Calculations on C16 Al2Cu with PBE yield a cell length a of 6.055 angstrom, a length of lattice vector c of 4.886 angstrom, a density of 4.357 g cm⁻³, an average nearest-neighbor distance of 2.538 angstrom and a closest atom–atom distance of 2.443 angstrom. Experimentally, it has a = 6.063, c = 4.872 Å (CuAl2 type (tI12)) and a density of 4.35 g/cm³.

Calculations on a Cl-for-S substitution (next to 3 Nb) in NbMoSSe3 (P3m1, #156) (1 in every 6 substituted) with PBE+D3(BJ) yield a mean density of states in a window of roughly ±0.4 eV centred on EF of 0.343 states/eV per atom.

Calculations on the (100) surface of TiGeO4 (Pmn21) (4.4 Å film) with PBEsol yield an electron affinity χ of 5.71 eV.

Calculations on a Br-for-Se substitution (site 3 of 4) in ordered GaTe0.5Se0.5 (P3m1, #156) (1 in every 12 substituted) with SevenNet-0+D3(BJ) (machine-learned potential) yield a substitution energy of -0.26 eV.

With WC, we obtain for the zinc-blende indium phosphide(110) surface (film thickness 10.4 Å) (remark: doubtful: it includes the strain energy of another functional's geometry) a specific surface energy of 0.69 J/m^2. In experiments on it, the surface energy is 0.86 J/m² ((110) face, fracture surface energy).

With PBEsol, we obtain for the (0001) surface of Ni2In3 (P-3m1) (5.4 Å film) a mean density of states in a window of roughly ±0.2 eV centred on EF of 0.699 states/eV per atom.

Calculations on the PtNiGeSi(100) surface (Pmn21, #31) (film thickness 3.5 Å) with PBEsol yield a specific surface energy of 1.36 J/m^2.

With PBE, we obtain for the rock-salt aluminum arsenide(001) surface (film thickness 10.5 Å) (remark: doubtful: it includes the strain energy of another functional's geometry) a specific surface energy of 0.31 J/m^2.

With PET-MAD-S 1.6 (machine-learned potential), we obtain for B2 RhAl (Pm-3m) a Hill shear modulus of 107.7 GPa, a Young's modulus E in the Hill approximation of 267.6 GPa, an elastic tensor component C11 of 305.3 GPa, an elastic tensor component C12 of 107.9 GPa, an elastic tensor component C44 of 114.1 GPa and a Poisson's ratio from the Hill-averaged bulk and shear moduli of 0.243.

With MACE-MPA-0 (machine-learned potential), we obtain for Ti2GeO6 (C2, #5) an average volume per atom of 18.2 Å^3/atom.

With r2SCAN, we obtain for ordered Hf0.2Zr0.4Ti0.4N (C2/m, #12) a heat of formation of -1.90 eV/atom.

Calculations on the ferroelectric orthorhombic zirconia(100) surface (film thickness 10.5 Å) with PW91 yield an electron affinity χ of 3.75 eV. Measurements on ZrO2 (phase not stated) find an electron affinity of 2.07 eV.

Calculations on Al substituting for Sn in kesterite Cu2ZnSnSe4 (I-4) (1 in 4) with PBEsol yield a calculated widest band gap in the vicinity of the Fermi level of 0.298 eV and a calculated energy gap between occupied and unoccupied states of 0.000 eV. When undoped Cu2ZnSnSe4 (I-4) is measured, the band gap is 1.05 eV (single crystal, electrolyte electroreflectance).

Calculations on a neutral N vacancy (next to 6 Zr) in TiZr2N3 (P-3m1) (24-atom cell, from the pure elements) with LDA (remark: doubtful: it includes the strain energy of another functional's geometry) yield a formation energy E_f of 4.19 eV.

Calculations on a two-dimensional structure of antimony trisulfide (C2/m, #12) (2L) with RPBE+D3 yield a calculated energy band gap of 1.05 eV. When bulk Sb2S3 (orthorhombic, Pnma) is measured, the band gap is 1.7 eV (300 K).

With HSEsol, we obtain for a neutral Sb-on-Se antisite (next to 1 Bi and 5 Sb) in a sheet of BiSb3Se2Te4 (20-atom simulation cell) (remark: doubtful) a cell spin magnetic moment of 0.500 μB and a maximum local spin moment of 0.077 μB.

Calculations on a Mn-for-Fe substitution in filled skutterudite LaFe4P12 (with 12.5% manganese) with LDA yield a mean density of states in a window of roughly ±0.4 eV centred on EF of 0.315 states/eV per atom, a spin polarisation in the vicinity of the Fermi level of -38.45 %, a cell spin magnetic moment of 2.438 μB and a maximum local spin moment of 2.375 μB.

With LDA, we obtain for a Ru-for-Ga substitution in gallium phosphide (P3m1, #156) (1 in every 18 substituted) (remark: doubtful: it includes the strain energy of another functional's geometry) a substitution energy of 1.63 eV.

With r2SCAN, we obtain for a two-dimensional structure of alpha-tin monosulfide (thickness 1 layer) (remark: doubtful: it includes the strain energy of another functional's geometry) a heat of formation of -0.41 eV/atom.

With HSE06, we obtain for the ordered InP0.5As0.5(11-20) surface (R3m, #160) (film thickness 10.6 Å) a calculated Eg^dir of 1.567 eV.

Calculations on a sheet of YCl3 (C2/m) (1 layer) with LDA yield a conduction-band effective mass of 1.99 m0.

Calculations on Mn2CoNi (P4/mmm, #123) with PET-OMat-S (machine-learned potential) yield a Hill shear modulus of 73.67 GPa, a Young's modulus E in the Hill approximation of 192.8 GPa, an elastic tensor component C11 of 225.9 GPa, an elastic tensor component C12 of 147.5 GPa, an elastic tensor component C13 of 132.6 GPa and an elastic tensor component C33 of 235.3 GPa.

Calculations on a Sn-for-Al substitution in CoNi3Al4 (Im-3m, #229) (1 in every 16 substituted) with r2SCAN (remark: doubtful: it includes the strain energy of another functional's geometry) yield a substitution energy of 1.87 eV.

Calculations on an Al-for-Co substitution (site 2 of 3) in FeCo5 (P-6m2, #187) (with 20% aluminum) with WC yield a mean density of states in a window of roughly ±0.4 eV centred on EF of 1.112 states/eV per atom, a spin polarisation in the vicinity of the Fermi level of -24.18 %, a cell spin magnetic moment of 7.317 μB and a maximum local spin moment of 2.275 μB.